Calculated properties

DFT-PBEsol gives Mg₅In(101̄0) [R32, #155] (7.9 Å film) a density of states within about 0.2 eV of the Fermi level of 0.457 states/eV per atom.

DFT-PBEsol gives a neutral missing Sr atom (VSr) (18-fold site) in SrPt₅Sb [P1̄, #2] (42-atom cell) a density of states within about 0.4 eV of the Fermi level of 0.627 states/eV per atom.

r2SCAN+rVV10 predicts that gallium(I) tetrachloroaluminate [P2₁/c, #14] has a lattice constant a of 7.113 Å, a lattice constant b of 9.399 Å, a lattice constant c of 11.77 Å and a β of the conventional cell of 127.1 °.

r2SCAN+SOC gives a neutral Pt vacancy (next to 2 Cu and 10 Pt) in Pt8Cu [I4/mmm] (27-atom cell, Pt-rich) (remark: doubtful: it includes the strain energy of another functional's geometry) a formation energy of 1.04 eV.

DFT-PBEsol predicts that LaLu₅IrTe₂ [Amm2, #38] has a bulk modulus of 65 GPa.

DFT (r2SCAN) predicts that Be₃HgTe₄ [P4̄3m, #215] has a volume of 25.6 Å³ per atom.

hybrid DFT (HSE06) predicts that a Bi substitutional on In (BiIn) (4-fold site) in tetragonal indium monotelluride (1 in 16) (remark: doubtful) has a substitution energy of 1.19 eV.

hybrid DFT (HSE06) predicts that MgCdTe₂(110) [Pmc2₁, #26] (15.8 Å film) has a calculated smallest direct gap of 2.542 eV.

DFT (LDA) predicts that Bi substituting for V in Sr3HfV2O9 [P-3m1] (1 in 4) (remark: doubtful: it includes the strain energy of another functional's geometry) has a substitution energy of 5.83 eV.

hybrid DFT (HSE06) gives a P substitutional on S (PS) in a sheet of MoSSe (1 in 12) (remark: doubtful: it includes the strain energy of another functional's geometry) a substitution energy of 1.88 eV.

HISS gives RbMgRhCl₆(112̄0) [P312, #149] (6.2 Å film) (remark: doubtful: it includes the strain energy of another functional's geometry) a surface energy of 0.32 J/m².

PET-OMAD-S (machine-learned potential) gives Ca₂Zn₃Ge [Pmc2₁, #26] a formation energy of -0.42 eV per atom.